Q: What does PBE give for ordered Hf0.5Ti0.5O2 (space group Pc)?
A: The volume is 11.0 Å³ per atom.

Q: What does SevenNet-0 (machine-learned potential) give for Ba2TiNbO6 (space group P4/mmm)?
A: The bulk modulus is 155 GPa.

Task: estimate the PBEsol result for the ordered Sc0.5Al0.5N (010) surface (space group Cm) (10.1 Å thick film).
Answer: electron affinity 1.59 eV

Q: What does PBEsol give for the ordered LiGa0.5Al0.5O2 (010) surface (space group C2/m) (4.3 Å thick film)?
A: The electron affinity is 3.32 eV.

Task: estimate the LDA result for the Nb2CN (10-10) surface (space group R-3m) (5.4 Å thick film).
Answer: mean distance to the nearest neighbour 2.012 Å, distance between the film's outermost nuclei 4.319 Å and shortest distance between two atoms 1.949 Å

Q: What does PBE give for a neutral tantalum vacancy (V_Ta) in B1 TaC (simulation box of 32 atoms)?
A: The density of states within about 0.4 eV of the Fermi level is 0.318 states/eV per atom.

Q: What does r2SCAN give for D022 VAl3?
A: The density of states within about 0.4 eV of the Fermi level is 0.201 states/eV per atom.

Task: estimate the r2SCAN+D3(BJ) result for the ordered Cd0.6Zn0.4S (010) surface (space group Cm) (6.0 Å thick film).
Answer: electron affinity 3.84 eV